Calculated properties

Crystal, Symmetry, System, Method, Remark, Result
zinc-blende aluminum arsenide, F4̄3m, gadolinium-on-aluminum substitution (Gd_Al), DD-RSH-CAM, a charge may not be stable; 4f levels left out, transition level above valence band (+2/0) 0.20 eV; transition level below conduction band (+2/0) 2.04 eV
beta-Si3N4, P63/m, "interstitial O next to interstitial O, charge -1, spin 1/2, about C1 symmetry, nucleus: N with 1 N at 1.36 Å and 2 Si at 1.71 to 2.14 Å, part of the defect and with the most spin", DD-PBE0 on HSE06 geometries, -, isotropic ¹⁴N hyperfine coupling a 43.2 MHz; axial ¹⁴N hyperfine coupling b (A∥ = a + 2b) 38.4 MHz; quadrupole coupling eQVzz/h of ¹⁴N -4.65 MHz; net spin on the atom (in its Voronoi cell) 0.685 electrons
cyclo[C(C(CH₂)₂)CH(O)CHC(CH)CHCH]* + O* → cyclo[C(C(CH₂)₂)CH(O)CHC(C)CHCH]* + OH* on Ru(0001), -, -, RPBE//rev-vdW-DF2, -, activation barrier from the separately adsorbed reactants 1.44 eV
"fluorinated bixbyite In2O3(111), with 3.4 bridging F per nm²", -, surface In atom (bonded to 5 O; 1.2 Å below the surface's top heavy atom; one of 3 alike), PBEsol ΔSCF on r2SCAN+rVV10 geometries, "its lab check passed, but had no case like this", core-level In 3d5/2 binding-energy shift (relative to the substrate's own line) 0.19 eV
stack of GeO2 on Ge(001) (model 2), -, interface (1), HSE06, one small model of the interface; this method missed its lab check, valence band offset (VBM of Ge less that of amorphous GeO2) 3.23 eV; conduction band offset (CBM of amorphous GeO2 less that of Ge) 1.29 eV
isolated neutral Zn–La diatomic system, -, "lowest-energy state found, with respect to the isolated atoms", scalar-relativistic ωB97M-V, not checked against measurements, interaction energy (1.3 Å apart) 49.84 eV; interaction energy (1.4 Å apart) 33.96 eV; interaction energy (1.5 Å apart) 23.28 eV; interaction energy (1.6 Å apart) 16.08 eV; interaction energy (1.8 Å apart) 7.873 eV; interaction energy (2 Å apart) 3.840 eV
amorphous In-Zn-O with In:Zn = 2:1, -, "O atom (bonded to 3 In; to 4 In without the defect; 3.70 Å from the defect) at an O vacancy (charge +2; the missing O was bonded to 4 In; nearest metals In at 2.0 Å, In at 2.1 Å, In at 2.3 Å, In at 2.6 Å and In at 3.4 Å)", r²SCAN, such values missed their lab check; a learned potential made the glass, quadrupole coupling C_Q of ¹⁷O 3.13 MHz; field-gradient asymmetry η 0.02
O3 adsorbed on a free monolayer of h-BN, -, "coverage 0.74 per nm², intact", r2SCAN+rVV10, -, shortest nonbonded distance from adsorbate O to surface B 2.85 Å; largest change in O-O bond length on adsorption 0.006 Å